Simulation summary

| Formula | Case | Theory | Remark | Result |
|---|---|---|---|---|
| amorphous Al2O3 with 7.2 OH per nm² | reaction [C4H10N]* + MoO2Cl2 → Cl* + [C4H10N]MoO2Cl* at a full inhibitor layer of butylamine (bound by BuNH2 + OH* → C4H10N* + H2O; 3.6 per nm²), less one molecule per cell,, 1.11 nm² cell, gas at 10 Pa | transition-state theory on HSE06-D3(BJ)//r²SCAN+rVV10 | not checked against measurements; an unconfirmed saddle; one patch of a glass that a learned potential made; other bonds change too; the product can fall back, so it assumes a further step that takes 1 s; the slab has a lower form; with estimated vibrations | base-10 logarithm of the per-site net rate in s⁻¹ at 250 °C, assuming no competing reactions 0.2; base-10 logarithm of the per-site net rate in s⁻¹ at 400 °C, assuming no competing reactions -0.1; base-10 logarithm of the per-site net rate in s⁻¹ at 550 °C, assuming no competing reactions -2.0 |
| a-Si<sub>3</sub>N<sub>4</sub> surface bearing 4.3 NH<sub>2</sub> groups and 4.3 NH groups per nm² | reaction N-H* + Mo(NtBu)2(NMe2)2 → N-Mo(NtBu)2(NMe2)* + HNMe2 (Mo(NtBu)2(NMe2)2 = bis(tert-butylimido)bis(dimethylamido)molybdenum) at a full inhibitor layer of acetylacetone (enol) (bound by Hacac + NH2* → C5H7O2* + NH3; 3.4 per nm²), less one molecule per cell,, 1.16 nm² supercell, gas pressure 10 Pa | transition-state theory on optB88-vdW//r²SCAN+rVV10 | not checked against measurements; crowded by its periodic images; from a constrained structure, not a true saddle; its edge-sharing tetrahedra may be unusually reactive; one patch of a glass that a learned potential made; the slab has a lower form; with estimated vibrations | base-10 logarithm of the per-site net rate in s⁻¹ at 150 °C, assuming no competing reactions -30.9; base-10 logarithm of the per-site net rate in s⁻¹ at 250 °C, assuming no competing reactions -26.0; base-10 logarithm of the per-site net rate in s⁻¹ at 350 °C, assuming no competing reactions -22.6 |
| amorphous SiO<sub>2</sub> with 4.1 OH per 100 Å² of surface | reaction [C4H9O3P]H* + MoF6 → [C4H9O3P]MoF5* + HF at a full inhibitor layer of butylphosphonic acid (bound by BuPO3H2 + OH* → PC4H10O3* + H2O; 3.4 per nm²), 1.45 nm² supercell, gas pressure 10 Pa | transition-state theory on rev-vdW-DF2//r²SCAN+rVV10 | not checked against measurements; from a constrained structure, not a true saddle; one patch of a glass that a learned potential made; the products lie above the transition state; the slab has a lower form; the top may be a constrained point on the way into the layer; with estimated vibrations | base-10 logarithm of the per-site net rate in s⁻¹ at 250 °C, assuming no competing reactions -3.3; base-10 logarithm of the per-site net rate in s⁻¹ at 400 °C, assuming no competing reactions -2.4; base-10 logarithm of the per-site net rate in s⁻¹ at 550 °C, assuming no competing reactions -1.7 |
| clean tungsten (110) surface | reaction CH3O3S* + H2O → MeSO3H + OH* at a full inhibitor layer of methanesulfonic acid (bound by MeSO3H → CH3SO3* + ½ H2; 6.1 per nm²), 1.48 nm² supercell, gas pressure 10 Pa | transition-state theory on rev-vdW-DF2//r²SCAN+rVV10 | r2SCAN+rVV10 missed its lab check on layers' densities and losses; a higher saddle may lie on the way; a lower path may exist; includes a rearrangement of the surface; the loss may only thin the layer; the top comes before the co-reactant splits | base-10 logarithm of the per-site net rate in s⁻¹ at 150 °C, assuming no competing reactions -11.7; base-10 logarithm of the per-site net rate in s⁻¹ at 250 °C, assuming no competing reactions -7.0; base-10 logarithm of the per-site net rate in s⁻¹ at 350 °C, assuming no competing reactions -5.2; base-10 logarithm of the per-site net rate in s⁻¹ at 450 °C, assuming no competing reactions -4.3 |
| Si(100) (2×1) reconstructed surface with every dimer atom capped by one H | reaction SiH3(NSi2H6) → SiH3* + NSi2H6* (opening one of the surface's Si-Si bonds), 1.18 nm² supercell, gas pressure 10 Pa | transition-state theory on rev-vdW-DF2//r²SCAN+rVV10 | this method missed its lab check on sticking probabilities; the product can fall back, so it assumes a further step that takes 1 s; with estimated vibrations | base-10 logarithm of the per-site net rate in s⁻¹ at 150 °C, assuming no competing reactions -18.5; base-10 logarithm of the per-site net rate in s⁻¹ at 250 °C, assuming no competing reactions -15.3; base-10 logarithm of the per-site net rate in s⁻¹ at 350 °C, assuming no competing reactions -14.4; base-10 logarithm of the per-site net rate in s⁻¹ at 450 °C, assuming no competing reactions -14.4 |
| bare TiN(100) | reaction [C2H5O]* + Ru(PhEt)(Et-chd) → [C2H5O]Ru(PhEt)* + Et-chd (Ru(PhEt)(Et-chd) = (1-ethyl-1,4-cyclohexadiene)(ethylbenzene)ruthenium) at a full inhibitor layer of ethanol (bound by EtOH → C2H5O* + ½ H2; 6.7 per nm²), less one molecule per cell,, 1.78 nm² cell, gas at 10 Pa | transition-state theory on r²SCAN+rVV10 | not checked against measurements; from a constrained structure, not a true saddle; its electronic state is in doubt; the final products' energy is unknown; with estimated vibrations | base-10 logarithm of the per-site net rate in s⁻¹ at 150 °C, assuming no competing reactions -41.8; base-10 logarithm of the per-site net rate in s⁻¹ at 250 °C, assuming no competing reactions -34.0; base-10 logarithm of the per-site net rate in s⁻¹ at 350 °C, assuming no competing reactions -28.8 |
| clean ruthenium (0001) surface | reaction Ru(C6H6)(chd) → C12H13Ru* + H* (by C-H scission; Ru(C6H6)(chd) = (benzene)(1,3-cyclohexadiene)ruthenium) at a full inhibitor layer of (dimethylamino)trimethylsilane (bound by SiMe3(NMe2) → SiC5H14N* + ½ H2; 1.9 per nm²), 1.57 nm² supercell, gas pressure 10 Pa | transition-state theory on rev-vdW-DF2//r²SCAN+rVV10 | not checked against measurements; assumes that the H is carried off; the inhibitors move aside, over an unknown barrier; with estimated vibrations | base-10 logarithm of the per-site net rate in s⁻¹ at 150 °C, assuming no competing reactions 1.9; base-10 logarithm of the per-site net rate in s⁻¹ at 250 °C, assuming no competing reactions 1.3; base-10 logarithm of the per-site net rate in s⁻¹ at 350 °C, assuming no competing reactions 0.9 |
| bare Mo(110) | reaction [C4H7O]* + Hf(NMe2)4 → NMe2* + [C4H7O]Hf(NMe2)3* (Hf(NMe2)4 = tetrakis(dimethylamido)hafnium) at a full inhibitor layer of butanal (bound by butanal → C4H7O* + ½ H2; 5.9 per nm²), less one molecule per cell,, 1.54 nm² cell, gas at 10 Pa | transition-state theory on r²SCAN+rVV10 | not checked against measurements; from a constrained structure, not a true saddle; the final products' energy is unknown; with estimated vibrations | base-10 logarithm of the per-site net rate in s⁻¹ at 150 °C, assuming no competing reactions -42.8; base-10 logarithm of the per-site net rate in s⁻¹ at 250 °C, assuming no competing reactions -35.8; base-10 logarithm of the per-site net rate in s⁻¹ at 350 °C, assuming no competing reactions -31.0 |
| amorphous HfO<sub>2</sub> with 6.7 OH per 100 Å² of surface | reaction ethanedithiol → C2H5S2* + H* (by S-H scission; ethanedithiol = 1,2-ethanedithiol), 1.19 nm² supercell, gas pressure 10 Pa | transition-state theory on rev-vdW-DF2//r²SCAN+rVV10 | this method missed its lab check on sticking probabilities; one patch of a glass that a learned potential made; the product can fall back, so it assumes a further step that takes 1 s; with estimated vibrations | base-10 logarithm of the per-site net rate in s⁻¹ at 150 °C, assuming no competing reactions -4.9; base-10 logarithm of the per-site net rate in s⁻¹ at 250 °C, assuming no competing reactions -6.6; base-10 logarithm of the per-site net rate in s⁻¹ at 350 °C, assuming no competing reactions -7.7; base-10 logarithm of the per-site net rate in s⁻¹ at 450 °C, assuming no competing reactions -8.5 |
| hydroxylated monoclinic ZrO<sub>2</sub>(-111) with 4.5 bridging OH nm⁻² | reaction Ru(tmm)(CO)3 → Ru(tmm)(CO)2* + CO (Ru(tmm)(CO)3 = tricarbonyl(trimethylenemethane)ruthenium) at a full inhibitor layer of trimethoxy(propyl)silane (bound by Si(nPr)(OMe)3 + H* → SiC5H13O2* + CH4O; 2.3 per nm²), 1.33 nm² supercell, gas pressure 10 Pa | transition-state theory on rev-vdW-DF2//r²SCAN+rVV10 | not checked against measurements; from a constrained structure, not a true saddle; the final products' energy is unknown; with estimated vibrations | base-10 logarithm of the per-site net rate in s⁻¹ at 150 °C, assuming no competing reactions -63.9; base-10 logarithm of the per-site net rate in s⁻¹ at 250 °C, assuming no competing reactions -51.8; base-10 logarithm of the per-site net rate in s⁻¹ at 350 °C, assuming no competing reactions -43.6 |
| clean copper (111) surface | reaction Hf(NMe2)4 → C8H23HfN4* + H* (by C-H scission; Hf(NMe2)4 = tetrakis(dimethylamido)hafnium) at a full inhibitor layer of ethanol (bound by EtOH → C2H5O* + ½ H2; 4.7 per nm²), 1.48 nm² supercell, gas pressure 10 Pa | transition-state theory on optB88-vdW//r²SCAN+rVV10 | not checked against measurements; a product has no bond to the surface, and might desorb; assumes that the H is carried off; no saddle was found; the inhibitors move aside, over an unknown barrier; the products lie above the transition state; with estimated vibrations | base-10 logarithm of the per-site net rate in s⁻¹ at 150 °C, assuming no competing reactions -11.7; base-10 logarithm of the per-site net rate in s⁻¹ at 250 °C, assuming no competing reactions -10.4; base-10 logarithm of the per-site net rate in s⁻¹ at 350 °C, assuming no competing reactions -9.5 |
| amorphous TiO2 with 4.1 OH per nm² | reaction O-H* + MoO2Cl2 → O-MoO2Cl* + HCl at a full inhibitor layer of butanethiol (bound by BuSH + OH* → C4H9S* + H2O; 2.7 per nm²), less one molecule per cell,, 1.46 nm² cell, gas at 10 Pa | transition-state theory on rev-vdW-DF2//r²SCAN+rVV10 | not checked against measurements; one patch of a glass that a learned potential made; with estimated vibrations | base-10 logarithm of the per-site net rate in s⁻¹ at 250 °C, assuming no competing reactions 0.8; base-10 logarithm of the per-site net rate in s⁻¹ at 400 °C, assuming no competing reactions 0.4; base-10 logarithm of the per-site net rate in s⁻¹ at 550 °C, assuming no competing reactions 0.2 |
| w-CoO(0001) with a bridging OH density of 5.7 × 10¹⁴ cm⁻² (Co native oxide model) | reaction OH* + BuSH → SBu* + H2O (BuSH = butanethiol), 1.40 nm² supercell, gas pressure 10 Pa | transition-state theory on rev-vdW-DF2//r²SCAN+rVV10 | this method missed its lab check on sticking probabilities; includes a rearrangement of the surface; this method nearly closes the oxide's gap | base-10 logarithm of the per-site net rate in s⁻¹ at 150 °C, assuming no competing reactions 4.4; base-10 logarithm of the per-site net rate in s⁻¹ at 250 °C, assuming no competing reactions 4.4; base-10 logarithm of the per-site net rate in s⁻¹ at 350 °C, assuming no competing reactions 4.3; base-10 logarithm of the per-site net rate in s⁻¹ at 450 °C, assuming no competing reactions 4.3 |